Compound, Symmetry, Theory, Result
MgPt₅Au₂, I4/mmm, r²SCAN, unscreened free-carrier plasma energy ħω_p 4.10 eV; smallest principal value of unscreened ħω_p 2.96 eV; LSPR quality factor −ε′/ε″ (λ = 633 nm) 0.52; percentage of solar radiation absorbed by an opaque slab 30 %; daylight transmittance of a 10 nm film 18 %; bandwidth of hyperbolic dispersion 0.00 eV
Y2Ni2Te, P-6m2, r²SCAN, unscreened free-carrier plasma energy ħω_p 2.91 eV; smallest principal value of unscreened ħω_p 1.11 eV; lowest plasmon excitation energy 14.21 eV; percentage of solar radiation absorbed by an opaque slab 54 %; daylight transmittance of a 10 nm film 38 %; bandwidth of hyperbolic dispersion 0.24 eV
PtAuZn6, C2/m, r²SCAN, unscreened free-carrier plasma energy ħω_p 7.24 eV; smallest principal value of unscreened ħω_p 6.69 eV; lowest plasmon excitation energy 12.14 eV; LSPR quality factor −ε′/ε″ (λ = 633 nm) 0.92; percentage of solar radiation absorbed by an opaque slab 26 %; daylight transmittance of a 10 nm film 22 %
La₂RhAgIn, P2₁/m, r²SCAN, unscreened free-carrier plasma energy ħω_p 2.52 eV; smallest principal value of unscreened ħω_p 1.96 eV; lowest plasmon excitation energy 11.37 eV; percentage of solar radiation absorbed by an opaque slab 44 %; daylight transmittance of a 10 nm film 27 %; bandwidth of hyperbolic dispersion 0.00 eV